Simulation summary

wurtzite GaN (P63mc), vacancy of Ga next to interstitial F, charge -2, atom: F with 1 N at 1.47 Å, part of the defect
functional: r²SCAN ΔSCF
remark: such values missed their lab check, which had only other elements
F 1s binding energy minus that of fluorine substituting for nitrogen in charge state +2: -2.83 eV
F 1s initial-state CLS vs. F_N (q = +2): -2.74 eV
final-state contribution to the F 1s core-level shift relative to F on the N site in charge state +2: -0.09 eV

an isolated pair of neutral Ag and Sb atoms, lowest electronic state found, spin-unrestricted
functional: scalar-relativistic r²SCAN
⟨S²⟩(R = 0.35 Å): 2.02
⟨S²⟩(R = 0.4 Å): 2.02
⟨S²⟩(R = 0.45 Å): 2.01
⟨S²⟩(R = 0.5 Å): 1.00
⟨S²⟩(R = 0.6 Å): 0.00
⟨S²⟩(R = 0.7 Å): 0.00

α-cristobalite SiO2(101) with 4.9 single silanols per nm², Cl atom (in Cl4W; bonded to W; Cl-W 2.29 Å; one of 2 alike) of the adsorbed product of the step O-H* + WCl5 → O-WCl4* + HCl, coverage 0.61 per nm²
functional: r²SCAN on r²SCAN+rVV10 geometries
remark: the product may have lower forms
ground-state q_Bader(Cl): -0.46 e
Bader charge of Cl with the core hole (hole charge included): 0.11 e
change in adsorbate Bader electron population from the ground state to the core-hole state (overestimates electron transfer): 0.14

gas-phase EI fragmentation pathway MoCl2(OH) + e⁻ → [MoCl2]⁺ + OH + 2e⁻
functional: PBE0-D3(BJ)//ωB97X-D3(BJ)
remark: not checked against measurements
thermodynamic energy threshold E_thr at 0 K: 12.82 eV

gas-phase reaction Ti(NHMe)(NMe2)3 → Ti(NMe2)3 + NHMe
functional: a collision-limit estimate on PBE0-D3(BJ)
remark: not checked against measurements
log10 k_∞ (s⁻¹), upper bound, 200 °C: -18.2
log10 k_∞ (s⁻¹), upper bound, 300 °C: -11.7
log10 k_∞ (s⁻¹), upper bound, 400 °C: -7.2

a-InGaZnO (In:Ga:Zn = 3:2:1), In atom (with a share of the trapped electrons; neighbours O at 2.11, 2.12, 2.23 and 2.63 Å; nearest metal In at 2.86 Å; 2.5 Å from the defect) at an O vacancy holding one H (charge -1; as H on metal; the missing O was bonded to 2 In and 1 Zn; nearest metals In at 2.0 Å, Zn at 2.3 Å, In at 2.5 Å, Ga at 2.8 Å and Ga at 3.4 Å)
functional: HSE06 ΔSCF on r²SCAN geometries
remark: not checked against measurements; a learned potential made the glass; it may ionize in a larger cell; metals trap two of the electrons, and in HSE06 such forms are almost never as stable as charge +1; without the cell's charged background, about 0.2 eV higher per unit of positive charge
In 3d core-level binding energy shift relative to the In average in the defect-free film: -0.70 eV

gas-phase ligand exchange Al(CH3CH(CH3)O)(CH3)2 + Si2H6 → AlH(CH3)2 + CH3CH(CH3)OSiH2SiH3
functional: transition-state theory with Eckart tunneling on ωB97M-V//ωB97X-D3(BJ)
remark: not checked against measurements; overstated, as the saddle lies below the reactants
log10 P_rxn (per collision, T = 100 °C, high-pressure limit): -8.5
log10 P_rxn (per collision, T = 200 °C, high-pressure limit): -7.3
log10 P_rxn (per collision, T = 300 °C, high-pressure limit): -7.0
log10 P_rxn (per collision, T = 400 °C, high-pressure limit): -6.9

bare buckled-dimer Ge(100), p(2×2) cell, following oxygen adsorption to 9.4 × 10¹⁴ cm⁻², lateral cell area of 1.28 nm²
functional: r²SCAN+rVV10
remark: a rebuilt layer, which a real surface needn't reach; this method missed its lab check on level shifts
vacuum-referenced valence-band maximum (VBM) of the slab: -5.67 eV
E_LUMO − E_vac of the slab: -4.57 eV

ordered Hf0.5Zr0.5O2 (Cmmm), Ga_Hf defect
functional: r²SCAN with HSE06 band edges + a polaron self-interaction correction
remark: such peaks were too low in GaN; this method missed its lab check on levels
emission peak energy for radiative electron capture in charge state 0: 3.18 eV

amorphous Si3N4 with 4.3 NH2 and 4.3 NH per nm², reaction N-H* + HfCp2Me2 → N-Hf(C5H5)Me2* + CpH (HfCp2Me2 = bis(cyclopentadienyl)dimethylhafnium), 1.16 nm² cell
functional: HSE06-D3(BJ)//r²SCAN+rVV10
remark: not checked against measurements; its edge-sharing tetrahedra may be unusually reactive; one patch of a glass that a learned potential made; the slab has a lower form
reaction energy from the separated reactants to the adsorbed products: -0.14 eV
ΔE_rxn (separated reactants → separated products): 0.32 eV
reaction energy for desorption of the gaseous product: 0.45 eV

CaF2 (Fm-3m), Si on Ca's site
functional: r2SCAN
remark: this charge state isn't settled
silicon Bader net charge at a total defect charge of +2: 3.43 e
silicon Bader net charge at a total defect charge of 0: 1.79 e
silicon Bader net charge at a total defect charge of -1: 1.02 e
silicon Bader net charge at a total defect charge of -3: -0.50 e
silicon Bader net charge at a total defect charge of -4: -1.14 e

gaseous Te(SiMe3)2⁺, doublet, cation of: bis(trimethylsilyl)tellurium
functional: ωB97X-D3(BJ)
energy of zero-point vibrations: 6.136 eV